r2SCAN run on U4Al7Si5 (I4/mmm), (112) surface, ending in U4Al7Si5 over U4Al7Si5 finished: change in distance of the outermost Si atoms from the slab midplane on relaxation = 0.00 Å
r²SCAN+rVV10 with HSE06 band edges run on SnBa5Te6 (C2/m), V_Ba center, 2a position with (x, y, z) = (0, 0, 0) (remark: further charges may be stable) finished: transition level ε(2+/-) measured from the VBM = 0.51 eV, transition level ε(2+/-) measured down from the CBM = 1.79 eV, transition level ε(-/2-) measured from the VBM = 0.58 eV, transition level ε(-/2-) measured down from the CBM = 1.72 eV